Calculations on CoZn3 in P63/mmc with DFT-r2SCAN yield a magnetic moment of 0.0 μB per atom. Calculations on IrCu3 in R-3m with DFT-r2SCAN yield a magnetic moment of 0.0 μB per atom. Calculations on monoclinic MgSnF₄ in C2, no. 5 with r2SCAN+rVV10 yield a magnetic moment of 0.0 μB per atom. With r2SCAN+rVV10, we obtain for hexagonal Y₃GeN₂ in P6₃/mmc, no. 194 a magnetic moment of 0.0 μB per atom. With DFT-r2SCAN, we obtain for Sm4Pt3Zn in Pmm2 (remark: 4f moments left out) a magnetic moment of 0.0 μB per atom. With DFT-r2SCAN, we obtain for NaAsF6 in Fm-3m a magnetic moment of 0.0 μB per atom. With DFT-r2SCAN, we obtain for hexagonal YCuSi in P6₃/mmc, no. 194 a magnetic moment of 0.0 μB per atom. Calculations on monoclinic Ra₈Sb₄O₁₇ in Cm, no. 8 with DFT-r2SCAN yield a magnetic moment of 0.0 μB per atom. Calculations on triclinic RbSnS₃ in P1̄, no. 2 with r2SCAN+rVV10 yield a magnetic moment of 0.0 μB per atom. With DFT-r2SCAN, we obtain for monoclinic K₃SbO₄ in P2/c, no. 13 a magnetic moment of 0.0 μB per atom. With DFT-r2SCAN, we obtain for PaPt2Al in P63/mmc a magnetic moment of 0.0 μB per atom. With DFT-r2SCAN, we obtain for antiperovskite Fe₃SnC a magnetic moment of 0.0 μB per atom. With DFT-r2SCAN, we obtain for monoclinic Ba₂Ru₃O₁₀ in C2/m, no. 12 a magnetic moment of 0.0 μB per atom. Calculations on trigonal Ga₄Al₂O₉ in P3̄c1, no. 165 with DFT-r2SCAN yield a magnetic moment of 0.0 μB per atom. With vdW-DF-cx, we obtain for monoclinic NdCBr in C2/m, no. 12 (remark: 4f moments left out) a magnetic moment of 0.0 μB per atom. Calculations on hexagonal cesium nickel trifluoride in P6₃/mmc, no. 194 with r2SCAN+U (remark: the magnetic order is undecided) yield a magnetic moment of 0.4 μB per atom. Measurements on CsNiF3 (phase not stated) find a saturation moment per atom of 0.12 μB (4.2 K, not the form ordering near 2.7 K).